r²SCAN run on rhombohedral ordered Ba0.25Sr0.25Ca0.5Ag in R-3m finished: bare Drude plasma energy = 4.16 eV, smallest principal Drude plasma energy ħω_p = 4.06 eV, lowest plasmon frequency = 7.03 eV, solar absorptance αs (opaque) = 40 %, VLT (10 nm film) = 38 %, bandwidth of hyperbolic dispersion = 0.00 eV